compound  space group  method  incompressibility [GPa]
Br4I3Cl  Imm2  PET-OMAD-S+D3(BJ) (machine-learned potential)  15
In₂GaTe₂Se  P3̄m1, #164  HSEsol  57
Mo₆IrAl  Pm3̄, #200  DFT (PBEsol)  272
ordered Sr₂Zn₀.₅Mg₀.₅  P4/mmm, #123  HSE06 hybrid DFT  17
MgZn₄Se₄Te  Imm2, #44  PET-MAD-S 1.6 (machine-learned potential)  55
LaAu₂Al  R3̄m, #166  HSE06 hybrid DFT  87
HfRuCoGa  F4̄3m, #216  HSE06 hybrid DFT  208
ZrCdGa₂  P4/mmm, #123  DFT (PBEsol)  105